Calculated properties

crystal; symmetry; method; result
BiP; C2/m; r2SCAN+rVV10; "Bi-site V_zz -24.3 ×10²¹ V/m²; (V_xx − V_yy)/V_zz at the Bi site 0.98; Bi quadrupolar coupling constant C_Q (absolute value) 248 MHz; highest-frequency Bi NQR line 37.9 MHz; P-site V_zz -5.50 ×10²¹ V/m²; (V_xx − V_yy)/V_zz at the P site 0.34"
ordered TlBr0.5Cl0.5; P4/mmm; HSE06; "computed direct band gap 2.70 eV; computed band gap with SOC 2.45 eV; computed minimum vertical band gap in the presence of SOC 2.45 eV"
Ba2Te3O8; C2/c; r2SCAN+rVV10; "5p-projected electron count per Ba site in the occupied bands 5.9; DOS-weighted average of E − E_VBM over occupied Ba 5p states -10.08 eV; 5s-projected electron count per Te site in the occupied bands 1.3; DOS-weighted average of E − E_VBM over occupied Te 5s states -7.68 eV; 5p-projected electron count per Te site in the occupied bands 2.0; DOS-weighted average of E − E_VBM over occupied Te 5p states -3.55 eV"
In2AgCu2MgY3; Amm2; r²SCAN; "optical dielectric constant (real part, 633 nm) -2.2; ε″(633 nm) 22"
SnZnTb; P6_3/mmc; r²SCAN; "CIELAB lightness 78; a* coordinate in CIELAB color space 4; CIELAB b* 1; chroma (C*_ab) 4"
TiLa4O4Se4; C2/m; r²SCAN; "average Bader volume of La 19.9 Å3; average Bader volume of Ti 8.9 Å3; average Bader volume of O 12.9 Å3; average Bader volume of Se 36.3 Å3"
C11H13N3O9Zn; P-1; r2SCAN+rVV10; volume 9.4 Å3/atom
BaAuInAl2; I4mm; r²SCAN; "5p-projected electron count per Ba site in the occupied bands 5.9; occupied Ba 5p band centre relative to E_F -13.46 eV; 5d-projected electron count per Au site in the occupied bands 9.6; occupied Au 5d band centre relative to E_F -5.26 eV; 5s-projected electron count per In site in the occupied bands 1.3; occupied In 5s band centre relative to E_F -5.48 eV"